Simulation summary

Compound  Symmetry  System  Functional  Remark  Result
MoWTl2O8  Immm  -  DFT-PBEsol  -  reflectivity R(λ = 589 nm) 15.81 %; refractive index at 589 nm 2.170; k at 589 nm 0.511; refractive index at 193 nm 1.590; k at 193 nm 1.096
intermetallic FeNi9Zn2  #123  neutral nickel vacancy defect (VNi) (site 1 of 4), 48 atoms per supercell, pure elements as reference  MACE-MPA-0 (machine-learned potential)  -  E_f 1.69 eV
zirconium germanide Zr2Ge  #140  -  DFT (LDA)  -  DOS within ~0.2 eV of EF 0.537 states/eV per atom
cadmium mercury zinc sulfide CdHg3ZnS5  #8  -  HISS+SOC  -  calculated width of the largest electronic gap close to EF 1.302 eV; calculated HOMO-LUMO gap 1.302 eV
pyrite-type GeN2  Pa-3  Se substituting for N, 1 in 16  DFT-PBEsol  -  substitutional energy 5.71 eV
lanthanum tin germanide La6SnGe  #123  neutral lanthanum vacancy defect (VLa) (next to 8 La and 4 Sn), supercell of 32 atoms  DFT-PBEsol  -  DOS within ~0.4 eV of EF 1.160 states/eV per atom
ZrGeO4  #15  copper at the zirconium position (CuZr), 1-in-4 replacement  DFT-HSE06  -  calculated width of the largest electronic gap close to EF 3.489 eV; calculated HOMO-LUMO gap 0.000 eV; net spin magnetic moment per cell 3 Bohr magnetons; maximum spin magnetic moment on a single atom 1.000 Bohr magnetons
MgLaPd  P-62m  (10-10) surface, 19.8 Å film  DFT-r2SCAN  -  vacuum work function 2.73 eV
titanium zinc oxide Ti3Zn2O  #213  -  HISS  -  DOS within ~0.4 eV of EF 0.596 states/eV per atom
(1 0 0) intermetallic V10Mn surface  #12  film 20.6 angstroms in thickness  DFT-PBEsol  -  DOS within ~0.2 eV of EF 1.399 states/eV per atom
GeSi2C2Sn  P63mc  -  r2SCAN+SOC  -  DOS within ~0.4 eV of EF 0.122 states/eV per atom
(11-20) Mg2Pb3S3Se2 surface  #160  film 8.1 angstroms in thickness  MS2  doubtful: the cells may differ in a second way, such as a distortion that only some of them made, so their differences needn't come from the stated change  ionization potential 5.19 eV
intermetallic La2YSc  #8  neutral scandium vacancy defect (VSc), 36 atoms per supercell, pure elements as reference  DFT-PBEsol  -  E_f 1.33 eV
CoPdNi2  P3m1  (11-20) surface, 7.7 Å film  DFT-r2SCAN  -  E_surf 1.86 J/m²
Ti2Sn  Cmcm  Sb substituting for Sn, 1 in 12  MS-PBEl  -  DOS within ~0.4 eV of EF 1.053 states/eV per atom
(11-20) Ti4AlSiN2 surface  #187  film 4.4 angstroms in thickness  DFT-HSE06  -  DOS within ~0.2 eV of EF 0.467 states/eV per atom
ZnIr2Sn2  P-3m1  (11-20) surface, 8.7 Å film  DFT-r2SCAN  -  DOS within ~0.2 eV of EF 0.460 states/eV per atom
intermetallic Ti2Ag  #139  cadmium at the titanium position (CdTi), 10% Cd doping  HSEsol  -  DOS within ~0.4 eV of EF 0.438 states/eV per atom
TiTa2WN4  P3m1  Nb substituting for Ta (site 1 of 2), 1 in 8  rMS-RPBEl  -  DOS within ~0.4 eV of EF 0.245 states/eV per atom
gallium carbide Ga13C2  #166  -  DFT-r2SCAN  -  lattice constant a 7.552 Å; unit cell dimension c 17.70 Å; D_calc 5.303 g/cm3; mean nearest-neighbor separation 2.129 Å; average bond length from C to its 4 closest atoms 1.963 Å
hafnium oxide HfO2  -  (110) surface slab, ~11 Å thick  HSE12+SOC  -  calculated smallest direct gap 5.753 eV
YRh2Zn3  P6/mmm  neutral Rh vacancy, 36-atom cell, from the pure elements  DFT-PBEsol  -  E_f 1.51 eV
V4Mo5  I4/mmm  (110) surface, 12.9 Å film  DFT-r2SCAN  -  E_surf 2.85 J/m²
InGa5Sb6  P2  Si substituting for Sb (next to 3 Ga and 1 In), 1 in 12  DFT-HSE06  doubtful: it includes the strain energy of another functional's geometry  substitutional energy 1.18 eV